DFT results

Task: estimate the TASK result for interstitial Cl near the interface of amorphous SiO2 on amorphous InGaZnO4 (0.1 Å into the amorphous InGaZnO4 from interface 2, bonded to 1 O at charge +1, bonded to 1 In + 1 Si at charge -1) (remark: one site in one model; the glass itself may hold the carrier; the same calculation in HSE06 missed its lab check).
Answer: thermodynamic transition level ε(+1/-1) relative to the valence band maximum of amorphous InGaZnO4 0.44 eV